Computed values

* H2O* on Ni/Si-terminated NiSi(111): RPBE//rev-vdW-DF2 (remark: the same calculation in rev-vdW-DF2 missed its lab check) surface binding energy of the adsorbate, Eb (negative if bound) -0.21 eV
* EtCOOH adsorbed on bare Co(0001), associative (non-dissociative) adsorption at 1.19 nm⁻²: vdW-DF2 (remark: the same calculation in r2SCAN+rVV10 missed its lab check) adsorption energy, negative when adsorption is favourable -0.53 eV
* N2O adsorbed on dried amorphous SiO2, with strained, exposed Si and 1.4 free OH per nm², coverage 0.69 per nm², intact: RPBE-D3//r2SCAN+rVV10 (remark: the same calculation in r2SCAN+rVV10 missed its lab check; one small patch, and a learned potential made the glass; the surface is metastable, as it has a lower form) adsorption energy, negative when adsorption is favourable -0.19 eV
* benzaldehyde adsorbed on hydroxylated monoclinic ZrO2(-111), with 4.5 bridging OH per nm², associative (non-dissociative) adsorption at 0.75 nm⁻²: RPBE-D3//r2SCAN+rVV10 (remark: not checked against measurements; a bond of the surface opens) adsorption energy, negative when adsorption is favourable -1.01 eV